Calculated properties

Sr2Cu3O5 in Cmmm was studied in r²SCAN+rVV10 (remark: the crystal is unstable), where its −ΔE for reaction with Mg(s) equals 4.51 eV per Mg atom. Lu3Pd2In3 in P-62m was studied in DFT (r2SCAN) (remark: the crystal is unstable), where its −ΔE for reaction with Mg(s) equals 0.19 eV per Mg atom. Within r²SCAN+rVV10, MgGa2SnN4 in I-42m (remark: the crystal is unstable) is found to have a −ΔE for reaction with Mg(s) of 1.46 eV per Mg atom. Lu2Se in P6_3/mmc was studied in DFT (r2SCAN) (remark: the crystal is unstable), where its −ΔE for reaction with Mg(s) equals 0.16 eV per Mg atom. cubic perovskite SrCoO3 was studied in DFT (r2SCAN) (remark: the crystal is unstable), where its −ΔE for reaction with Mg(s) equals 7.17 eV per Mg atom. L12 YAl3 in Pm-3m was studied in DFT (r2SCAN), where its −ΔE for reaction with Mg(s) equals 0.00 eV per Mg atom and its first-step mass gain due to Mg uptake equals 0.0 %. LaMg6Ga2 in P4/mmm was studied in DFT (r2SCAN), where its −ΔE for reaction with Mg(s) equals 0.00 eV per Mg atom and its first-step mass gain due to Mg uptake equals 0.0 %. δ-MoN in P6_3mc was studied in DFT (r2SCAN) (remark: the crystal is unstable), where its −ΔE for reaction with Mg(s) equals 2.21 eV per Mg atom. Ca6In2O in Fm-3m was studied in DFT (r2SCAN) (remark: the crystal is unstable), where its −ΔE for reaction with Mg(s) equals 0.28 eV per Mg atom. V4C3 in Cmmm was studied in DFT (r2SCAN) (remark: the crystal is unstable), where its −ΔE for reaction with Mg(s) equals 0.01 eV per Mg atom. Within DFT (r2SCAN), rock salt YO (remark: the crystal is unstable) is found to have a −ΔE for reaction with Mg(s) of 1.62 eV per Mg atom. ScGa in Cmcm was studied in DFT (r2SCAN), where its −ΔE for reaction with Mg(s) equals 0.12 eV per Mg atom and its first-step mass gain due to Mg uptake equals 10.6 %.